Simulation summary

GFN1-xTB (tight binding) gives GeSi5N8 (Pm) (+0.75% biaxial strain in the (001) plane) a mh* (harmonic average over directions) of 1.818 m_0, a strain energy Es of 1.289 meV per atom and a mean in-plane stress σ∥ (positive = tensile) of 2.368 GPa.
GGA-PBE predicts that Ta₂AsP (#44) (+2.25% [100] uniaxial strain, lateral dimensions fixed) has an average nearest-neighbor distance of 2.584 Å, a shortest As–neighbor distance in the first coordination shell of 2.636 Å and a first-shell As bond distance (max.) of 2.636 Å.
GGA-PBE gives bismuth titanium oxide (Bi₄Ti₃O₁₂) (#12) (P = 12 GPa) an average electron effective mass of 0.60 m_0.
GGA-PBEsol predicts that strontium rhodium oxide (Sr₂RhO₄) (#139) (P = 15 GPa) has a relative volume change of -8.474 %.